DFT results

Crystal  Symmetry  System  Method  Remark  Result
SrScAgSeTe2  No. 63  neutral O_i center, 36-atom cell  r²SCAN  -  maximum change in position of a host atom 0.619 Å
Sr2CaBN3  No. 123  (110) slab, 13.0 Å film  r²SCAN  -  specific surface energy 0.55 J m-2
HfSTe  -  free-standing 2D crystal  HISS  doubtful  IP 5.33 eV
Cu2Ge  P4/nmm  neutral Ge interstitial, 24-atom cell  HSE  -  mean density of states in a window of roughly ±0.4 eV centred on EF 0.234 states/eV per atom
BaPtGa  No. 129  (100) slab, 6.9 Å film  r²SCAN  -  mean distance to the closest neighbouring atom 2.760 Å; geometric slab thickness excluding atomic radii 4.951 Å; minimum interatomic distance 2.479 Å
HfAlC2  No. 123  (110) slab, 6.8 Å film  GGA-PBEsol  -  specific surface energy 1.47 J m-2
inverse trirutile WV2O6  -  As_V center, 1 in 8  r²SCAN  -  substitution energy E_sub 4.72 eV
Nb6Mo5Pt  No. 71  (001) slab, 20.3 Å film  LDA  -  mean density of states in a window of roughly ±0.2 eV centred on EF 0.721 states/eV per atom
C40 CrSi2  P6222  Mo substituting for Cr, 1 in 9  r²SCAN  -  substitution energy E_sub -0.30 eV
YCuAs2  C2/m  Sb substituting for As (4-fold site), 1 in 16  r2SCAN+rVV10  doubtful: the cells may differ in a second way, such as a distortion that only some of them made, so their differences needn't come from the stated change  mean density of states in a window of roughly ±0.4 eV centred on EF 0.180 states/eV per atom
ilmenite-type CuVO3  No. 148  Ir_Cu center, 1 in 8  vdW-DF-cx  -  net spin magnetic moment per cell 2 μ_B; maximum site-projected spin moment 0.500 μ_B
HfTa4N4  No. 87  -  r²SCAN  -  unit cell dimension a 6.959 Å; c-axis lattice parameter 4.373 Å; crystal density 15.03 g/cm^3; mean distance to the closest neighbouring atom 2.177 Å; mean N–neighbor distance (6 nearest neighbors) 2.222 Å
Ni5As  C2/m  (110) surface, 4.1 Å film  LDA  doubtful  work function Φ 5.09 eV
RuRh2  I4/mmm  (001) surface, 22.7 Å film  MS-PBEl  doubtful: it includes the strain energy of another functional's geometry  specific surface energy 2.55 J m-2
V8Rh  No. 139  neutral Vac_V center (next to 2 Rh and 6 V), 27-atom cell, Rh-rich  HSE  doubtful: it includes the strain energy of another functional's geometry  E_f 2.93 eV
HfSb2  No. 129  -  r2SCAN+D3(BJ)  -  mean density of states in a window of roughly ±0.4 eV centred on EF 0.322 states/eV per atom
Sb6SeTe8  C2/m  sheet, 1 layer  r2SCAN+rVV10  -  IP 5.07 eV
Fe3Si4  No. 12  (010) slab, 5.4 Å film  r2SCAN+rVV10  -  mean density of states in a window of roughly ±0.2 eV centred on EF 0.506 states/eV per atom; spin polarization near the Fermi level -12.78 %; maximum site-projected spin moment 2.534 μ_B
Sc6AlN7  No. 12  (001) slab, 13.8 Å film  r²SCAN  -  conduction band minimum below the vacuum level 2.93 eV
In3GaTe4  No. 166  -  HSE  -  mean density of states in a window of roughly ±0.2 eV centred on EF 0.341 states/eV per atom
Hf5MoCu2  No. 69  -  GGA-PBEsol  doubtful: the cells may differ in a second way, such as a distortion that only some of them made, so their differences needn't come from the stated change  unit cell dimension a 6.278 Å; b 6.827 Å; c-axis lattice parameter 13.33 Å; mean distance to the closest neighbouring atom 2.828 Å
NaLi3B4C4  No. 187  -  GGA-PBEsol  -  ΔHf -0.26 eV atom⁻¹
NbW2Mo2S10  No. 8  free-standing 2D crystal, 2 layers  rVV10  -  work function Φ 5.94 eV
FeCo2B  -  thin film exposing the (010) face, about 10 Å thick  GGA-PBEsol  -  work function Φ 4.33 eV